We ran DFT-HSE06 on Zn3Se2Te (P3m1, #156) and found that its formation energy is -0.8 eV per atom.
When InGa4Al2Sb7 (R3m, #160) is calculated with DFT-PBEsol, the formation energy is -0.1 eV per atom.
We ran vdW-DF3-opt1 on Sn4Ge3Si3 (R3m) (remark: doubtful: it includes the strain energy of another functional's geometry) and found that its formation energy is 0.1 eV per atom.
We ran vdW-DF2 on Zr6Cr3IrPt2 (Cmmm, #65) (remark: doubtful: it includes the strain energy of another functional's geometry) and found that its formation energy is -0.4 eV per atom.
When CaIn2Te4 (I4/m, #87) is calculated with mBEEF, the formation energy is -0.7 eV per atom.
We ran DFT-PBEsol on Ca2TaNbO7 (Cm, #8) and found that its formation energy is -3.0 eV per atom.
We ran DFT-HSE06 on LaCoIn5 (P4/mmm, #123) and found that its formation energy is -0.3 eV per atom.
We ran vdW-DF on VAg (Pmma, #51) and found that its formation energy is 0.4 eV per atom.
We ran r²SCAN+SOC on Ti4IrAg (P4/mmm, #123) and found that its formation energy is -0.4 eV per atom.
When In5P2AsSb2 (R3m, #160) is calculated with r²SCAN+D4 (remark: doubtful: it includes the strain energy of another functional's geometry), the formation energy is -0.3 eV per atom.
We ran DFT-HSE06 on ZnNi2In (P63/mmc) (remark: doubtful: it includes the strain energy of another functional's geometry) and found that its formation energy is -0.2 eV per atom.
We ran DFT-HSE06 on CaSnSe2 (R-3m) (remark: doubtful: it includes the strain energy of another functional's geometry) and found that its formation energy is -1.3 eV per atom.
We ran DFT-r2SCAN on CrCuSi2Te6 (R3) (remark: doubtful: it includes the strain energy of another functional's geometry) and found that its formation energy is -0.1 eV per atom.
We ran vdW-DF on B19 VPt and found that its formation energy is -0.5 eV per atom.
When YLaPdCu (F-43m) is calculated with DFT-PBEsol, the formation energy is -0.4 eV per atom.
We ran DFT-HSE06 on Pt2AgB (Cmmm) and found that its formation energy is -0.1 eV per atom.
When LaAg4Zn (Cmmm, #65) is calculated with DFT-PBEsol, the formation energy is -0.2 eV per atom.
When La2Al3Ge (P-6m2, #187) is calculated with DFT-HSE06 (remark: doubtful: it includes the strain energy of another functional's geometry), the formation energy is -0.7 eV per atom.
We ran PET-OMAD-S (machine-learned potential) on TaAu (P4/nmm, #129) and found that its formation energy is -0.1 eV per atom.
We ran DFT-r2SCAN on MnRuCoAl (F-43m, #216) and found that its formation energy is -0.4 eV per atom.
When KRbMg2Bi2 (P4mm, #99) is calculated with PET-OMat-S (machine-learned potential), the formation energy is -0.5 eV per atom.
We ran DFT-HSE06 on Ta8MnMo (P-1, #2) and found that its formation energy is 0.0 eV per atom.
We ran DFT (LDA) on AlVO4 (Cmcm, #63) (remark: doubtful: it includes the strain energy of another functional's geometry) and found that its formation energy is -2.9 eV per atom.
We ran vdW-DF-cx on HHgOF (Pnma, #62) (remark: doubtful: it includes the strain energy of another functional's geometry) and found that its formation energy is -1.0 eV per atom.
We ran optB86b-vdW on Ti3Ta2NbFe3Ru3 (Cmm2, #35) (remark: doubtful: it includes the strain energy of another functional's geometry) and found that its formation energy is -0.4 eV per atom.
When TiCoAl2 (P4/mmm) is calculated with DFT-HSE06 (remark: doubtful: it includes the strain energy of another functional's geometry), the formation energy is -0.4 eV per atom.
When VPtGa (P6_3/mmc, #194) is calculated with PET-OMat-S (machine-learned potential) (remark: not the ground state), the formation energy is -0.5 eV per atom.
We ran PBEsol+D3(BJ) on Cs6OTe2 (P-3m1, #164) and found that its formation energy is -1.2 eV per atom.
When AgCuAl4 (P4/mmm) is calculated with MACE-MPA-0 (machine-learned potential), the formation energy is -0.1 eV per atom.
When Li2TeI6 (P-31m) is calculated with r²SCAN+rVV10, the formation energy is -1.0 eV per atom.
When La2Ti4PdRh3 (Amm2, #38) is calculated with DFT-HSE06, the formation energy is -0.7 eV per atom.
We ran DFT-HSE06 on ZnTa2O6 (Imm2, #44) and found that its formation energy is -2.6 eV per atom.